First-principles data

MgZnO₂ [No. 115], neutral Zn(Mg), 32-atom cell, from the pure elements by PBEsol => formation energy 2.34 eV
YNbO₄ [No. 4], neutral V(Nb), 24-atom cell, from the pure elements by PBE (remark: doubtful: it includes the strain energy of another functional's geometry) => formation energy 15.02 eV